{"compound": "GaAl5O9", "space_group": "No. 147", "system": "partner: Ni(111)", "method": "r2SCAN+rVV10", "interfacial adhesion work W_adh with Ni(111) at the r²SCAN+rVV10 level [J/m2]": 1.62, "ratio of work of adhesion to work of cohesion for the interface with Ni(111) (DFT, r2SCAN+rVV10)": 0.33, "γ_int with Ni(111) (r²SCAN+rVV10) [J/m2]": 2.48}